At the r²SCAN level, nickel substituted for silicon at the (131) twin boundary in C54-structured TiSi₂ (substituting for Si 1.5 Å from the boundary plane, one solute atom per 0.73 nm², with a the shortest axis and c the longest) (remark: not checked against measurements) shows a segregation energy from a substitutional site in bulk TiSi2 (negative if bound) of -0.72 eV.